Computed values

PBEsol gives rhombohedral Rb2YGaBr6 (R-3, No. 148) a lowest optical-branch frequency at the BZ center (negative for an imaginary mode) of 15.18 cm^-1, an average high-frequency dielectric constant of 3.650, a zero-frequency electronic refractive index (directional average) of 1.911 and a double refraction (ne − no) of -0.035.